Simulation summary

HSE06 run on S2Sc2Se (space group Immm, no. 71), (100)-oriented surface, 7.4 Å film finished: electron affinity = 3.56 eV
r2SCAN run on Be2SSe4Zn3 (space group I-4m2, no. 119), (100)-oriented surface, 5.7 Å film finished: calculated smallest direct gap = 2.677 eV
LDA run on Cd2Hg2STe3 (space group Pmm2), neutral Hg vacancy (next to 4 Te), 32-atom cell, from the pure elements (remark: doubtful: it includes the strain energy of another functional's geometry) finished: formation energy = 1.80 eV
HSE06 run on AgPtY (space group Cmcm, no. 63), (010)-oriented surface, 9.5 Å film finished: calculated band gap = 0.00 eV
rSCAN run on InPd2Pt (space group P4/mmm, no. 123), substitutional Au impurity at the Pd site, 25% Au finished: density of states within about 0.4 eV of the Fermi level = 0.524 states/eV per atom
PBEsol run on Ag5Al6 (space group C2/m, no. 12), (100)-oriented surface, 9.3 Å film finished: work function = 4.22 eV
PBEsol run on Co4NbSc (space group F-43m, no. 216), neutral Nb-on-Sc antisite defect, 24-atom cell finished: density of states within about 0.4 eV of the Fermi level = 1.353 states/eV per atom, spin polarisation near the Fermi level = -4.97 %, net spin moment of the cell = 2.201 μB, largest spin moment on one atom = 0.160 μB
r2SCAN run on Ti5MoC4Si2 (space group P3m1), neutral Si vacancy (next to 6 Ti), 48-atom cell finished: mean outward shift of the defect site's first shell of neighbours = 0.003 Å, largest shift of a host atom = 0.162 Å